First-principles data

## Ca₆BiSbN₂ (space group Fm3̄m)
PBEsol results
elastic constant C44: 52.21 GPa
VRH Poisson's ratio: 0.166
polycrystalline P-wave velocity: 5.419 km s⁻¹
transverse elastic wave velocity in the polycrystal: 3.430 km s⁻¹
θD from the mean sound velocity: 398.2 K

## AgBaLaTeO₆ (space group F4̄3m)
MACE-MPA-0 (machine-learned potential) results
ΔEf: -1.9 eV atom⁻¹

## NaBiZrTiO₆ (space group Cm)
PBE0 results
calculated minimum direct band gap: 5.145 eV

## HfTa₂C₃ (space group C2/m), uniaxially strained by +1.5% along [010]
PBE results
volume per atom: 12 A^3/atom